Computed values

formula	space group	case	method	remark	result
WMoGeSi3	P4/mmm	-	r2SCAN	-	density of states N(E) averaged over approximately E_F ± 0.4 eV 0.105 states/eV per atom
Ba2SrInC	P4/mmm	-	MACE-MPA-0 (machine-learned potential)	doubtful: the cell is unstable against strain in DFT	bulk modulus 24 GPa
GaAl2BAs4	P3m1	-	HSE06	without LO-TO splitting	highest-frequency Γ mode without LO–TO splitting 638 cm^-1
ordered WSi0.25Ge1.75	Imm2	-	r2SCAN	-	density of states N(E) averaged over approximately E_F ± 0.4 eV 0.207 states/eV per atom; maximum zone-centre phonon frequency ω_max of the modelled cell 349.2 cm^-1; mixing energy relative to WSi2 and WGe2 in the I4/mmm structure 10.53 meV/atom
WRh	Pmma	-1.2% biaxial strain in the (010) plane	PBEsol	-	density of states N(E) averaged over approximately E_F ± 0.2 eV 0.685 states/eV per atom; average v_F 5.405 10⁵ m/s; avg. in-plane stress (+ = tension) -8.515 GPa
ordered Ge2.5Si0.5N4	F-43m	-1.5% biaxial strain in the (111) plane	PBEsol	-	calculated lowest direct bandgap 1.935 eV
RbCsAg2Au2P2	C2	-	PET-OMat-S (machine-learned potential)	-	bulk modulus 28 GPa
TaNb6Pd	Pm-3	-	MACE-MPA-0 (machine-learned potential)	-	formation energy -0.07 eV/atom
Sc2InGaN4	Cmmm	-	r2SCAN	-	volume per atom 11.3 Å³ per atom
PdCuIn2	P4/mmm	-	HSE06	doubtful: it includes the strain energy of another functional's geometry	formation energy -0.36 eV/atom
MgSc3C	Pm-3m	-	PET-OMAD-S (machine-learned potential)	-	formation energy -0.37 eV/atom
GeVTe3	R-3	-	r2SCAN+rVV10	-	frequency of the lowest Γ-point optical mode (negative values denote imaginary frequencies) 24.74 cm^-1
Nb4Mo3Pt	Pmmm	+3% biaxial strain in the (001) plane	GAM	-	density of states N(E) averaged over approximately E_F ± 0.2 eV 0.766 states/eV per atom; strain energy per atom 30.31 meV/atom; avg. in-plane stress (+ = tension) 9.648 GPa
ordered Ba0.25Sr1.75Au	P3m1	-	SevenNet-l3i5 (machine-learned potential)	-	transverse acoustic velocity v_T in polycrystalline form 1.325 km s⁻¹; Θ_D (elastic) 124.3 K
ordered Sc0.5In0.5N	R-3m	at 6 GPa	revTPSS	-	calculated band gap 1.91 eV
Cs2K3NaH4F2	C2	+1% biaxial strain in the (001) plane	DD-PBE0	-	calculated lowest direct bandgap 6.180 eV